Calculations on Si on In's site next to interstitial O in bixbyite In2O3 (space group Ia-3) (charge +2, spin 1/2, on the In site with 6 O at a mean 2.19 Å, about C1 symmetry, nucleus: In with 6 O at 2.11 to 2.21 Å, 2.6 Å from the atom with the most spin) with PBEsol on HSE06 geometries yield a quadrupolar coupling constant CQ of ¹¹⁵In of -114 MHz and a net unpaired spin inside the atomic Voronoi polyhedron of -0.002 electrons.
Calculations on the gas-phase dissociative ionization e⁻ + Mg(tBu)Cl → MgCl + tBu⁺ + 2 e⁻ with B2GP-PLYP-D3(BJ)//ωB97X-D3(BJ) (remark: not checked against measurements) yield an Eth (thermochemical, 0 K) of 8.71 eV.
With LAK + Boltzmann transport, we obtain for bcc Mo(100) with 8.2 H atoms per nm², deposited at random and annealed (mean of 2 samples, 159 Å² surface cell) (remark: the same calculation in r2SCAN missed its lab check; the bare face reconstructs in this cell) a fraction of drift momentum lost in surface scattering, 1 - p (0 if specular) of 0.894 and a (ρ − ρ_bulk)·d per surface of a thick film of 12.03 μΩ cm nm.
Calculations on a Be_In center in IGZO (ZnInGaO4) (space group R3m) (ordered model, charge -1, Be relaxed off the site, no free-carrier scattering, 1e20 defects/cm³, averaged over directions) with HSE06 (partly with r²SCAN force constants) + T-matrix and Boltzmann transport (remark: the same calculation in r2SCAN missed its lab check on dopants that give free carriers; the defect's scattering is probably a little low; the real, disordered material conducts heat much less well) yield a κL (300 K, defect IFC perturbation only) of 20.3 W/m·K.
Calculations on Nb on Ir's site in fcc Ir (space group Fm-3m) with RPBE (remark: the same calculation in PBEsol missed its lab check) yield a diagonal component of the isotropic elastic dipole tensor, P11 = P22 = P33 (positive for lattice expansion) of 5.7 eV.
Calculations on the reaction O(surface) + H2S(g) → S(surface) + H2O(g) on initially bare amorphous HfO2, after replacing 2.5 O per nm² by S (1.20 nm² cell) with RPBE//r²SCAN+rVV10 (remark: not checked against measurements; a rebuilt layer, which a real surface needn't reach; one patch of a glass that a learned potential made) yield a coverage-averaged reaction energy, 0 → this coverage of -0.04 eV and a mean ΔE_rxn from 0.8 nm⁻² up to this coverage of 0.05 eV.
Calculations on V on Ga's site in zinc-blende GaAs (space group F-43m) (neutral, 2 unpaired electrons) with HSE06 (partly with r²SCAN force constants) + T-matrix and Boltzmann transport (remark: the same calculation in r2SCAN missed its lab check; leaves out scattering by the defect's spin or reorientation; from a small supercell, whose images affect the defect strongly) yield a lattice thermal conductivity κL (300 K, 1e17 defects/cm³) of 46.2 W/m·K, a phonon thermal conductivity at 300 K and a defect density of 1 × 10¹⁸ cm⁻³ of 46.0 W/m·K, a lattice thermal conductivity at 300 K for a defect concentration of 1 × 10¹⁹ cm⁻³ of 44.7 W/m·K, a lattice thermal conductivity (LTC) with 1 × 10^20 defects/cm^3 at T = 300 K of 36.0 W/m·K and a lattice thermal conductivity κL (300 K, 1e21 defects/cm³) of 18.0 W/m·K.
Calculations on the reaction O-H* + MoCl5 → O-MoCl4* + HCl at a full inhibitor layer of ethanol (bound by EtOH + OH* → C2H5O* + H2O; 3.4 per nm²), less one molecule per cell, on amorphous MoO3 with 4.1 OH/nm² (model of the native oxide on Mo) (1.46 nm² cell) with rev-vdW-DF2//r²SCAN+rVV10 (remark: not checked against measurements; a structure isn't fully relaxed; from a constrained structure, not a true saddle; its electronic state is in doubt; one patch of a glass that a learned potential made; the top may be a constrained point on the way into the layer) yield a transition-state level, with the zero of energy at the separated reactants of -0.83 eV, a reaction barrier from the adsorbed state of 0.51 eV and an increase in TS energy caused by the inhibitor, relative to the uninhibited surface, each at its best site of -0.61 eV.
With transition-state theory on HSE06-D3(BJ)//r²SCAN+rVV10 with a ωB97M-V cluster correction, we obtain for the etch step (*O)2Si(OH)2 + H2O(g) + NH3(g) → (*O)Si(OH)3 + *OH + NH3(g) (H2O breaking the Si-O back bond, with NH3 as the proton's relay) on α-quartz SiO2(0001) with 9.7 geminal silanols per nm² (1.44 nm² cell) (remark: r2SCAN+rVV10 missed its lab check on barriers; the products lie above the transition state) a decadic logarithm of the barrier-crossing rate constant in s⁻¹ from the adsorbed state at 25 °C of -12.4, a decadic logarithm of the barrier-crossing rate constant in s⁻¹ from the adsorbed state at 250 °C of -2.3 and a decadic logarithm of the barrier-crossing rate constant in s⁻¹ from the adsorbed state at 600 °C of 3.1.
Calculations on the C_Al–Ga_Al complex in alpha-aluminium oxide (space group R-3c) (charge +1, C1 symmetry, local vibrational mode: the 3rd highest of 3, mostly of atoms other than the defect's C) with RPBE at r²SCAN's lattice (remark: its lab check passed, but had no case like this) yield a harmonic frequency of 1029 cm^-1.
Calculations on CO-precovered Rh(211) (5.6 CO per nm²) with adsorbed RhCl2 (1.07 nm² cell) with r²SCAN+rVV10//rev-vdW-DF2 (remark: the same calculation in rev-vdW-DF2 missed its lab check on clean surfaces; the slab's lower magnetic state isn't used) yield a formation energy relative to Rh(s), HCl(g) and H2(g) of -2.25 eV and a ΔΔE_ads vs. clean surface (positive = weaker binding) of 0.55 eV.
Calculations on polar orthorhombic (Pca21) Hf0.5Zr0.5O2 with Cr on 18.8% of the cation sites and compensating vacancies on 4.69% of the O sites (stress-free, one quasi-random Hf13Zr13Cr6O61 cell) with HSE06 (remark: not checked against measurements) yield a unit-cell parameter a of 5.208 Å, a b-axis lattice constant of 5.028 Å and a c-axis lattice constant of 5.059 Å.
With ωB97M-V without VV10//ωB97X-D3(BJ), we obtain for gaseous SiClI3 (name: chlorotriiodosilane) a dipole moment of 0.40 D.
Calculations on the reaction SiCl3* → SiCl2* + Cl* on Ni/Si-terminated NiSi(010) (axes b < a < c) with r²SCAN+rVV10//rev-vdW-DF2 (remark: not checked against measurements) yield a reaction energy with each species adsorbed separately of -0.87 eV.
With HSE06 on r²SCAN geometries, we obtain for the intrinsic stacking fault on (111) in AlN (space group F-43m) (repeated every 50 Å) a computed bandgap narrowing of 0.163 eV, a valence-band offset relative to the perfect crystal (positive when the edge is higher) of 0.140 eV, a ΔEc relative to the perfect crystal (positive = higher in energy) of -0.023 eV and a computed band gap of the unfaulted crystal of 4.544 eV.
With r²SCAN+rVV10, we obtain for bis(tert-butylimido)bis(dimethylamido)molybdenum adsorbed on Cu(111) (clean surface) (1.48 nm² cell) a shortest N–Cu distance between the molecule and the surface (N in the molecule, Cu in the surface) of 2.09 Å, a shortest Mo–Cu distance between the molecule and the surface (Mo in the molecule, Cu in the surface) of 2.87 Å, a maximum relative elongation of the molecule's Mo–N bonds on adsorption of 5 % and a net Bader charge of the adsorbed molecule of -0.11 e.